Crystal & Symmetry & Theory & ΔE relative to Pnnm [meV atom⁻¹] \\
\hline
CaCl$_2$ & No. 225 & DFT (LDA) & 2.84 \\